First-principles data

[r²SCAN+rVV10] MeOH adsorbed on AlN(10-10), with one OH on each top Al and one H on each top N, non-dissociative adsorption, θ = 1.08 nm⁻² (remark: the surface is metastable, as it has a lower form): deformation energy of the surface = 0.27 eV, deformation energy of the adsorbate = 0.03 eV, interaction energy of the deformed adsorbate and surface = -0.99 eV, nonlocal dispersion term of the adsorption energy = -0.17 eV, zero-point energy change on adsorption = 0.06 eV, highest harmonic wavenumber of the adsorbate = 3194 cm-1
[HSE06 (partly with r²SCAN force constants) + T-matrix and Boltzmann transport] sapphire (alumina), Ni_i center, uncharged defects at 1E20/cm3, mean over crystal directions (remark: the same calculation in r2SCAN missed its lab check): lattice thermal conductivity at 300 K (free paths limited by boundaries to 20 nm) = 10.4 W/(m K), lattice thermal conductivity at 300 K (free paths limited by boundaries to 100 nm) = 15.4 W/(m K), lattice thermal conductivity at 300 K (free paths limited by boundaries to 1000 nm) = 20.6 W/(m K)